Compound  Symmetry  Case  Theory  Remark  Energy of formation [eV per atom]  measured
In2Ga2As3Sb  R3m  -  PBE  -  -0.23  -
FeW7Ni2  Amm2  -  WC  doubtful: it includes the strain energy of another functional's geometry  0.11  -
PdAs2  I4/mmm  -  r2SCAN+rVV10  doubtful: it includes the strain energy of another functional's geometry  0.03  -
ordered Al0.5Ga1.5O3  Cm  -  MACE-MPA-0+D3(BJ) (machine-learned potential)  -  -2.38  -
Ga7AsP3Sb3  R3  -  PET-OMAD-S (machine-learned potential)  -  -0.24  -
GeSiN2O  P2_1  -  PBEsol  -  -1.17  -
rutile HfO2  P4_2/mnm  -  MACE-MPA-0 (machine-learned potential)  -  -3.71  HfO2 (phase not stated): formation enthalpy -1113.7 kJ/mol, or -3.8476 eV/atom
Hf2Zr2S4Te3Se  -  sheet  PBEsol  -  -1.26  -
Ce3ZrO8  Pm-3m  -  SevenNet-l3i5 (machine-learned potential)  -  -3.39  -
Zn3HgS2Te2  P3m1  -  SevenNet-0 (machine-learned potential)  -  -0.46  -
ordered Sn0.25Ge0.75  R3m  -  PBEsol  -  0.04  -
BaSrCoNiO5  Pmmm  -  PBE  -  -1.72  -